| Compound | Space group | Functional | Calculated smallest direct gap [eV] | Bandgap calculated with spin–orbit coupling (SOC) [eV] |
|---|---|---|---|---|
| BaLaON | R3m | HSE | 1.95 | 1.91 |